Computed values

We ran DFT (PBEsol) on monoclinic (P21/c) ZrO2 with Ca on 6.25% of the cation sites and W on 6.25% of the cation sites (stress-free, one quasi-random Zr28Ca2W2O64 cell) (remark: not checked against measurements) and found that its energy relative to the polar Pca21 phase is -41.9 meV per formula unit.

When cubic zinc telluride (ZnTe) (F-43m, cubic) (under (111)[-1-12] shear, all other stress components relaxed) is calculated with r2SCAN meta-GGA, the distance between the Zn-Te neighbours that the load stretches most (at 35% shear strain) is 3.019 Å.

We ran HSE06 hybrid DFT on polar orthorhombic (Pca21) ZrO2 with Y on 6.25% of the cation sites and Cl on 3.12% of the anion sites (stress-free, one quasi-random Zr30Y2O62Cl2 cell, single domain, axis 1 the long one and 3 along the polarization as counted from fluorite) (remark: not checked against measurements) and found that its elastic constant C11 is 314 GPa, its elastic constant C22 is 359 GPa, its elastic constant C33 is 352 GPa, its elastic constant C23 is 112 GPa, its elastic constant C13 is 82 GPa and its elastic constant C12 is 117 GPa.

When perovskite SrHfO3 with 1 W for Hf and 1 Sr vacancy in 8 formula units (lowest arrangement found, stress-free, space group P1, pseudocubic axes a ≤ b ≤ c) is calculated with DFT-LDA (remark: not checked against measurements; includes local shifts around the defects), the mean polar displacement of Hf along a is 0.012 Å, the mean polar displacement of Hf along b is 0.010 Å and the mean polar displacement of Hf along c is 0.034 Å.

We ran LAK on r²SCAN geometries on an O atom (bonded to 1 In, 1 Ga and 1 Zn at 1.83 to 2.25 Å) in amorphous 2:1:1 indium-gallium-zinc oxide (defect-free, melt-quenched sample 8) (remark: such values missed their lab check; a learned potential made the glass) and found that its quadrupole coupling C_Q of ¹⁷O is 4.76 MHz.

When a self-supporting film (orientation (001), thickness 0.59 nm) of tetragonal tantalum arsenide (TaAs) (I41md, tetragonal) (non-symmetric slab, 4 layers of atoms, tantalum-terminated upper face decorated with ordered fluorine adatoms (8.4 nm⁻²), at 300 K, current parallel to the more resistive <100> axis in the film plane) is calculated with PBEsol on rescaled r²SCAN geometries (remark: not checked against measurements), the ballistic conductance per width (Fermi level shifted by -0.2 eV) is 3.58 G₀/nm, the ballistic conductance per width (Fermi level shifted by -0.1 eV) is 3.74 G₀/nm, the ballistic conductance per width (Fermi level shifted by +0.1 eV) is 3.79 G₀/nm and the ballistic conductance per width (Fermi level shifted by +0.2 eV) is 2.89 G₀/nm.

We ran rev-vdW-DF2 on Re adatom on a freestanding 2H-MoS2 monolayer (remark: the same atoms are lower as another defect; not checked against measurements) and found that its formation energy when neutral (from hcp Re) is 5.72 eV.

We ran HSE06 hybrid DFT on Er on Y's site in rhombohedral YOF (R-3m) (with the pure elements as reservoirs) (remark: a hybrid suits this metal reservoir poorly; the guest's 4f shell is frozen; not checked against measurements) and found that its formation energy with Fermi level in mid gap is 0.22 eV, its most stable charge with Fermi level in mid gap is 0.00 e, its formation energy with Fermi level at valence band top (charge 0) is 0.22 eV, its formation energy with Fermi level at valence band top (charge -1) is 6.54 eV and its formation energy with Fermi level at valence band top (charge -2) is 12.88 eV.